Simulation summary

formula	system	theory	remark	oxygen K-edge absorption threshold shift ΔE relative to the same atom in the absence of the defect [eV]	O K-edge absorption centroid shift relative to the same atom without the defect [eV]
amorphous In-Ga-Zn oxide (In:Ga:Zn = 5:1:3)	O atom (neighbours Zn at 2.01 Å (which has 4 O), In at 2.11 Å (5 O), In at 2.17 Å (7 O), In at 2.30 Å (6 O); 2.51 Å from the defect) at an O vacancy (charge +2; the missing O was bonded to 2 In and 1 Zn; nearest metals Zn at 2.0 Å, In at 2.4 Å, In at 2.5 Å, In at 3.4 Å and In at 3.5 Å)	LAK with a full core hole on r2SCAN geometries	such values missed their lab check; a learned potential made the glass	0.00	-0.13
amorphous InGaZnO4 (cooled at 270 K/ps)	O atom (of a hydroxyl; neighbours In at 2.15 Å (which has 5 O), In at 2.18 Å (6 O), In at 2.43 Å (7 O); H at 0.978 Å; 0.98 Å from the defect) at interstitial H (charge +1; as a hydroxyl; nearest metals In at 2.6 Å, In at 2.7 Å, In at 2.8 Å, Ga at 2.8 Å and Zn at 2.9 Å)	r2SCAN with half a core hole	such values missed their lab check; a learned potential made the glass; includes a lasting rearrangement of the glass	2.02	1.31
amorphous form of Ga$_2$O$_3$	O atom (of a hydroxyl; neighbours Ga at 1.87 Å (which has 4 O), Ga at 1.95 Å (5 O); H at 1.002 Å; 1.0 Å from the defect) at interstitial H (charge +1; as a hydroxyl; nearest metals Ga at 2.4 Å, Ga at 2.4 Å, Ga at 2.7 Å, Ga at 2.7 Å and Ga at 2.7 Å)	r2SCAN with a full core hole	such values missed their lab check; a learned potential made the glass	1.97	0.97
amorphous In-Ga-Zn oxide (In:Ga:Zn = 5:1:6)	O atom (of a hydroxyl; neighbours In at 2.10 Å (which has 4 O), In at 2.26 Å (6 O); H at 0.979 Å; 0.98 Å from the defect) at interstitial H (charge +1; as a hydroxyl; nearest metals Zn at 2.5 Å, Zn at 2.6 Å, In at 2.6 Å, In at 2.6 Å and In at 2.8 Å)	r2SCAN with a full core hole	such values missed their lab check; a learned potential made the glass	1.77	0.75
amorphous In-Ga-Zn oxide (In:Ga:Zn = 1:1:2)	O atom (neighbours Ga at 1.78 Å (which has 3 O), Zn at 1.96 Å (4 O), Zn at 2.02 Å (4 O); 3.41 Å from the defect) at an O vacancy (charge +2; the missing O was bonded to 1 In, 1 Ga and 2 Zn; nearest metals Zn at 2.4 Å, In at 2.5 Å, Zn at 2.7 Å, Zn at 2.9 Å and Ga at 3.0 Å)	r2SCAN with a full core hole	such values missed their lab check; a learned potential made the glass; includes a lasting rearrangement of the glass	-1.05	-0.14
amorphous In-Zn-O with In:Zn = 1:3	O atom (neighbours Zn at 1.97 Å (which has 4 O), Zn at 2.00 Å (4 O), Zn at 2.05 Å (4 O), Zn at 2.16 Å (4 O); 1.97 Å from the defect) at an O vacancy (charge +2; the missing O was bonded to 2 In and 2 Zn; nearest metals Zn at 1.8 Å, Zn at 2.4 Å, In at 2.6 Å, Zn at 2.6 Å and In at 2.7 Å)	r2SCAN with half a core hole	such values missed their lab check; a learned potential made the glass	-0.29	-0.27
In-Ga-Zn oxide (amorphous, 10:1:1 metal atomic ratio)	O atom (neighbours In at 2.06 Å (which has 4 O), In at 2.20 Å (6 O), In at 2.20 Å (6 O), In at 2.42 Å (5 O); 2.83 Å from the defect) at an O vacancy (charge 0; the missing O was bonded to 2 In and 1 Ga; nearest metals Ga at 1.8 Å, In at 2.1 Å, In at 2.6 Å, In at 3.1 Å and In at 3.2 Å)	r2SCAN with half a core hole	such values missed their lab check; a learned potential made the glass; it may ionize in a larger cell	-0.58	-0.04
In-Ga-Zn oxide (amorphous, 4:2:3 metal atomic ratio)	O atom (neighbours Zn at 2.04 Å (which has 4 O), In at 2.16 Å (5 O), In at 2.25 Å (5 O), In at 2.27 Å (6 O); 2.88 Å from the defect) at an O vacancy (charge 0; the missing O was bonded to 2 In and 2 Ga; nearest metals Ga at 1.5 Å, Ga at 1.9 Å, In at 2.4 Å, In at 2.5 Å and Zn at 3.5 Å)	r2SCAN with a full core hole	such values missed their lab check; a learned potential made the glass; it may ionize in a larger cell	-0.12	-0.11
In-Ga-Zn oxide (amorphous, 1:3:2 metal atomic ratio)	O atom (neighbours Ga at 1.85 Å (which has 4 O), Ga at 1.86 Å (4 O), In at 2.30 Å (6 O); 2.38 Å from the defect) at an O vacancy (charge 0; the missing O was bonded to 1 In and 3 Ga; nearest metals Ga at 1.4 Å, Ga at 1.5 Å, Ga at 2.4 Å, In at 2.4 Å and Ga at 3.2 Å)	r2SCAN with half a core hole	such values missed their lab check; a learned potential made the glass	-0.12	-0.27
In-Ga-Zn oxide (amorphous, 1:3:6 metal atomic ratio)	O atom (of a hydroxyl; neighbours Ga at 1.89 Å (which has 4 O), Zn at 2.00 Å (4 O); H at 0.969 Å; 0.97 Å from the defect) at interstitial H (charge +1; as a hydroxyl; nearest metals Ga at 2.4 Å, Zn at 2.4 Å, Ga at 2.6 Å, In at 2.9 Å and Ga at 3.1 Å)	r2SCAN with half a core hole	such values missed their lab check; a learned potential made the glass	2.58	1.38
amorphous In-Ga-O with In:Ga = 3:1	O atom (neighbours Ga at 1.91 Å (which has 4 O), In at 2.18 Å (5 O), In at 2.29 Å (6 O), In at 2.36 Å (6 O); 3.76 Å from the defect) at an O vacancy (charge +2; the missing O was bonded to 2 In and 2 Ga; nearest metals In at 2.2 Å, Ga at 2.4 Å, In at 2.5 Å, Ga at 2.6 Å and Ga at 3.4 Å)	LAK with a full core hole on r2SCAN geometries	such values missed their lab check; a learned potential made the glass; includes a lasting rearrangement of the glass	0.08	-0.25
amorphous In-Ga-Zn oxide (In:Ga:Zn = 2:1:1)	O atom (of a hydroxyl; neighbours Zn at 2.01 Å (which has 4 O), In at 2.29 Å (6 O), In at 2.40 Å (5 O); H at 0.993 Å; 0.99 Å from the defect) at interstitial H (charge +1; as a hydroxyl; nearest metals Zn at 2.3 Å, Zn at 2.3 Å, In at 2.6 Å, Ga at 2.8 Å and In at 3.0 Å)	LAK with a full core hole on r2SCAN geometries	such values missed their lab check; a learned potential made the glass	1.81	1.32
amorphous In-Ga-Zn oxide (In:Ga:Zn = 4:1:1)	O atom (of a hydroxyl; neighbours Ga at 2.00 Å (which has 6 O), In at 2.18 Å (6 O), In at 2.51 Å (6 O); H at 0.993 Å; 0.99 Å from the defect) at interstitial H (charge +1; as a hydroxyl; nearest metals Ga at 2.4 Å, In at 2.6 Å, In at 2.6 Å, In at 2.9 Å and Ga at 3.2 Å)	r2SCAN with half a core hole	such values missed their lab check; a learned potential made the glass	2.34	1.80
amorphous In-Zn oxide (In:Zn = 1:1)	O atom (neighbours Zn at 1.93 Å (which has 4 O), Zn at 1.97 Å (3 O), In at 2.18 Å (5 O), In at 2.34 Å (5 O); 2.77 Å from the defect) at an O vacancy (charge 0; the missing O was bonded to 2 In and 1 Zn; nearest metals Zn at 1.7 Å, In at 1.7 Å, In at 2.1 Å, In at 3.2 Å and In at 3.4 Å)	r2SCAN with half a core hole	such values missed their lab check; a learned potential made the glass	-0.39	-0.15
In-Ga-Zn oxide (amorphous, 3:1:2 metal atomic ratio)	O atom (neighbours Ga at 1.87 Å (which has 4 O), In at 2.17 Å (5 O), In at 2.21 Å (6 O); 2.96 Å from the defect) at an O vacancy (charge 0; the missing O was bonded to 1 In, 1 Ga and 2 Zn; nearest metals Ga at 1.7 Å, Zn at 1.8 Å, Zn at 1.9 Å, In at 2.6 Å and Ga at 3.3 Å)	r2SCAN with a full core hole	such values missed their lab check; a learned potential made the glass	-0.24	-0.25
amorphous In-Ga oxide (In:Ga = 1:1)	O atom (neighbours Ga at 1.83 Å (which has 4 O), In at 2.05 Å (5 O), In at 2.19 Å (6 O); 2.9 Å from the defect) at an O vacancy (charge 0; the missing O was bonded to 3 In; nearest metals In at 1.7 Å, In at 1.9 Å, In at 2.6 Å, Ga at 3.4 Å and Ga at 3.5 Å)	r2SCAN with a full core hole	such values missed their lab check; a learned potential made the glass	-0.61	-0.04